isolated Ru atom on substrate-free single-layer h-BN with a 21.8° misorientation tilt boundary of pentagons and heptagons having homonuclear N-N bonds; r²SCAN+rVV10 (remark: this method missed its lab check); adsorption energy at the most stable site, relative to the isolated atom (positive = bound) 1.89 eV; energy change on moving one Ru atom from the bulk to its most stable site 4.78 eV; energy of the lowest-energy site referenced to the adatom on the pristine sheet -1.00 eV
adsorbed cyclic C(CH$_{2}$CH$_{3}$)(SiCl)CHCHCHCH on the NiSi(111) surface exposing both Ni and Si; RPBE//rev-vdW-DF2 (remark: the same calculation in rev-vdW-DF2 missed its lab check; the surface itself rearranges; some starts fell apart, so it may be short-lived); ΔE$_{f}$ [CH$_{4}$(g)/SiH$_{4}$(g)/HCl(g)/H$_{2}$(g) reference] 6.80 eV
the reaction Ru(acac)3* → Ru(CH3C(O)CHC(CH2)O)(acac)2* + H* on Ru(0001) precovered with 1.3 acac per nm², 1.59 nm² cell, acac: acetylacetonate; rev-vdW-DF2; C–H distance in the transition state, breaking bond 1.46 Å; imaginary frequency of the transition state (magnitude, rigid slab) 773 cm-1; q$_{Bader}$(ads) at the TS -1.11 e; ZPE difference between transition state and initial state -0.08 eV
amorphous InGaZnO4, O atom (neighbours Zn at 1.94 Å (which has 4 O), Zn at 2.04 Å (4 O), In at 2.16 Å (5 O), In at 2.17 Å (6 O); 3.98 Å from the defect) at an O vacancy (charge 0; the missing O was bonded to 1 In, 1 Ga and 1 Zn; nearest metals Zn at 1.6 Å, Ga at 1.9 Å, In at 1.9 Å, Ga at 2.6 Å and Ga at 3.0 Å); r²SCAN with a full core hole (remark: such values missed their lab check; a learned potential made the glass); E$_{onset}$(with defect) − E$_{onset}$(without defect) for the same atom's O K-edge absorption 0.13 eV; defect-induced shift of the same atom's O K-edge absorption centroid 0.08 eV
GaN(0001), with OH on three in four of the top Ga atoms and H2O on the rest, surface O atom (bonded to Ga, and to Mo of the adsorbate; 0.1 Å below the adsorbate-free surface's top heavy atom) beside the adsorbed product of the step O-H* + MoO2Cl2 → O-MoO2Cl* + HCl, coverage 0.95 per nm²; r²SCAN on r²SCAN+rVV10 geometries (remark: the slab has an unscreened polarization field; the surface is metastable, as it has a lower form; the product may have lower forms); Bader effective charge of oxygen in the ground state -1.15 e; Bader charge on O in the core-hole state, including the charge of the hole -0.72 e
amorphous HfO$_{2}$ surface bearing 6.7 OH groups per nm², dicarbonyl(cyclopentadienyl)(ethyl)ruthenium adsorbed, in-plane cell area 1.19 nm²; transition-state theory on r²SCAN+rVV10 (remark: not checked against measurements; one patch of a glass that a learned potential made); Arrhenius desorption activation energy of the intact molecule at 250 °C 0.94 eV; log10 of the prefactor of molecular desorption in s⁻¹ at 250 °C 18.3; decadic logarithm of the molecular desorption rate constant in s⁻¹ at 150 °C 7.0; decadic logarithm of the molecular desorption rate constant in s⁻¹ at 250 °C 9.2; decadic logarithm of the molecular desorption rate constant in s⁻¹ at 350 °C 10.6; decadic logarithm of the molecular desorption rate constant in s⁻¹ at 450 °C 11.6
amorphous In-Ga-Zn oxide (In:Ga:Zn = 10:1:1), O atom (bonded to 3 In; 2.87 Å from the defect) at interstitial H (charge -1; as H on metal; nearest metals In at 1.9 Å, In at 2.2 Å, In at 2.5 Å, In at 3.4 Å and In at 3.6 Å); HSE06 on r²SCAN geometries (remark: such values missed their lab check; a learned potential made the glass; usually not the lowest form at this charge; includes a lasting rearrangement of the glass); oxygen-17 quadrupolar coupling C_Q 5.97 MHz
titanium aluminide [P4/mmm, no. 123], suspended (001)-oriented film, 3.05 nm in thickness,, 15 atomic monolayers, Al termination top and bottom, 4-atom cell indexing; RPBE on rescaled r²SCAN geometries (remark: not checked against measurements); formation energy per atom relative to the bulk compound at 0 K (chemical potential of excess atoms taken from aluminum metal) 0.079 eV atom⁻¹; E$_{excess}$/A$_{nominal}$ at 0 K (surplus atoms vs. metallic Al) 1.17 J m-2
single magnesium atom substituted into the molybdenum lattice 1.4 Å beneath the (100) face; r²SCAN+rVV10 on rescaled rev-vdW-DF2 geometries (remark: the same calculation in rev-vdW-DF2 missed its lab check on pure metals); substitutional formation energy E$_{form}$ (Mg supplied by solid magnesium, Mo removed to solid molybdenum) 1.15 eV
gas-phase ion-pair formation e⁻ + SiH3(OSiMe3) → SiH2(OSiMe3)⁺ + H⁻ + e⁻; PBE0-D3(BJ)//ωB97X-D3(BJ) (remark: not checked against measurements); minimum energy thermochemically required for the reaction at 0 K 9.89 eV
NH$_{2}$/NH-terminated amorphous Si$_{3}$N$_{4}$ (4.3 NH$_{2}$/nm², 4.3 NH/nm²), reaction NH2* + Hacac → acac* + NH3 (Hacac = acetylacetone (enol)), 1.16 nm² periodic slab, gas held at 10 Pa; transition-state theory on optB88-vdW//r²SCAN+rVV10 (remark: r2SCAN+rVV10 missed its lab check on sticking probabilities; a higher saddle may lie on the way; an upper limit; its edge-sharing tetrahedra may be unusually reactive; one patch of a glass that a learned potential made; the slab has a lower form); activation energy of the reaction from the adsorbed state, from the local Arrhenius slope at 250 °C 0.85 eV; decadic logarithm of the rate coefficient in s⁻¹ for reaction out of the adsorbed state at 250 °C 3.4; log10 γ (γ = reaction probability per collision) at 250 °C -6.9
amorphous SiCN:H with a hydrogen content of 39 at.% (simulation cell Si$_{36}$N$_{22}$C$_{28}$H$_{54}$), one CO molecule, single-cell bottleneck, center-to-nearest-atom distance 2 Å in the pristine glass, closest approach 2.14 Å between C and H; PBE0-D3(BJ) on r²SCAN+rVV10 geometries (remark: not checked against measurements; the glass is a bond-switching model; for the intact gas, which may also react with the glass); permeation barrier (highest point on the lowest-barrier path through the glass, relative to the free gas) 0.29 eV; energy barrier for diffusion along the easiest path through the glass (highest point minus lowest-energy site) 0.50 eV
SiH$_{3}$F* on mixed Ru/Si-terminated RuSi(110) (CsCl structure); rev-vdW-DF2 (remark: this method missed its lab check on binding energies; some starts fell apart, so it may be short-lived); Gibbs free energy change on adsorption (harmonic) at 200 °C and 10 Pa -0.47 eV; Gibbs free energy change on adsorption (harmonic) at 300 °C and 10 Pa -0.22 eV; Gibbs free energy change on adsorption (harmonic) at 400 °C and 10 Pa 0.03 eV
monoclinic zirconia [P2$_{1}$/c, no. 14], arsenic-on-zirconium substitution (AsZr), defects of charge -1 at 1×10²⁰ cm⁻³, no scattering by free electrons or holes, mean over crystal directions; HSE06 (partly with r²SCAN force constants) + T-matrix and Boltzmann transport (remark: the same calculation in r2SCAN missed its lab check on dopants that give free carriers; the host's anharmonic force constants fit less well than usual); lattice thermal conductivity κ$_{L}$ at 300 K in the mass-only approximation for defect scattering 11.1 W/(m·K)
the aqueous equilibrium [MoO2F3(H2O)]⁻ ⇌ [MoO2F3(OH)]²⁻ + H⁺; r²SCAN-D4/SMD//B3LYP-D4 with 12 explicit outer waters (remark: the same calculation in ωB97M-V/SMD missed its lab check; the method's mean absolute error on like measurements is 2.6 log units); ionisation constant pKa at 25 °C 5.1
gas-phase dissociative ionization e⁻ + TaCl4(dmae) → TaCl4⁺ + dmae + 2 e⁻, dmae: 2-dimethylaminoethoxo; PBE0-D3(BJ)//ωB97X-D3(BJ) (remark: not checked against measurements); minimum energy thermochemically required for the reaction at 0 K 11.83 eV
bare C54-TiSi2(001), reaction MoO2(acac)2 → MoO(acac)2* + O* (with further changes of bonds; MoO2(acac)2 = bis(acetylacetonato)dioxomolybdenum), 1.57 nm² cell, gas at 10 Pa; transition-state theory on r²SCAN+rVV10 (remark: this method missed its lab check on sticking probabilities; a higher saddle may lie on the way; includes a rearrangement of the surface; other bonds change too; the slab has a lower form); log10(net TOF / s⁻¹) at 150 °C, without competing reactions 4.2; log10(net TOF / s⁻¹) at 250 °C, without competing reactions 4.1; log10(net TOF / s⁻¹) at 350 °C, without competing reactions 4.1; log10(net TOF / s⁻¹) at 450 °C, without competing reactions 4.0
bare anatase TiO2(101), ordered monolayer of the carboxylic acid C3H6O2 (R-COOH → RCOO* + H*, R = ethyl, H* on a surface anion); BEEF-vdW on rev-vdW-DF2 geometries (remark: not checked against measurements; a small difference, which magnifies errors; at one density or more, protons moved, so the layer isn't quite the equation's product); incremental reaction energy per added molecule (3.45 → 5.17 nm⁻², negative if exothermic) -1.0 eV
oxygen vacancy near the a-HfO$_{2}$/a-In$_{2}$O$_{3}$ interface, 2.6 Å into the amorphous In2O3 from interface 2, total charge +1, reaction: H in the O vacancy → the vacancy + H on a nearby anion; DFT-r2SCAN (remark: one path at one site in one model; may include a change elsewhere in the stack; not checked against measurements); forward activation energy 1.22 eV
SrTiO$_{3}$–BaTiO$_{3}$ perovskite superlattice with (110) orientation, period of 1 + 1 cation planes, relaxed to zero stress; HSE06 on r²SCAN+rVV10 geometries (remark: not checked against measurements); ΔE vs. 0.5 SrTiO$_{3}$ (perovskite) + 0.5 BaTiO$_{3}$ (perovskite) 31.4 meV per formula unit
S in the Σ5 (001) twist grain boundary of FCC Cu, one segregated atom for every 0.64 nm² of boundary; DFT-r2SCAN (remark: not checked against measurements); solute energy at the most stable free-surface site on either side of the fracture, relative to substitutional solution in bulk Cu (negative = segregates) -2.83 eV
model SiOCH: methylated a-SiO$_{2}$, 2.8 Si-CH$_{3}$ nm⁻², 1.4 OH nm⁻², reaction O-H* + acetone → O-(acetone·H)*, in-plane cell area 1.45 nm²; HSE06-D3(BJ)//r²SCAN+rVV10 (remark: r2SCAN+rVV10 missed its lab check on barriers; one patch of a glass that a learned potential made; the slab may have a lower form); reaction barrier from the adsorbed state 1.94 eV; ΔE‡ relative to the separated reactants 1.08 eV
Cd(C$_{2}$H$_{2}$N$_{3}$)(H$_{2}$O)$_{5}$⁺ (aq), octahedral, singlet, ligand bound by 1 ring N; ligand, in any protonation state: 1,2,4-triazole; B3LYP-D4/C-PCM with no outer waters; highest normal-mode frequency (harmonic) 3830 cm-1
gaseous HfCl(NH2)2, name: diamidochlorohafnium; binary-encounter-Bethe (BEB) theory on Hartree-Fock orbitals with an ωB97M-V threshold (remark: not checked against measurements; Hartree-Fock's electronic state may differ from DFT's); electron-impact ionisation rate coefficient for Maxwellian electrons at kT = 2 eV 9.2e-16 m³/s; electron-impact ionisation rate coefficient for Maxwellian electrons at kT = 3 eV 4.8e-15 m³/s; electron-impact ionisation rate coefficient for Maxwellian electrons at kT = 5 eV 2.3e-14 m³/s; electron-impact ionisation rate coefficient for Maxwellian electrons at kT = 10 eV 1e-13 m³/s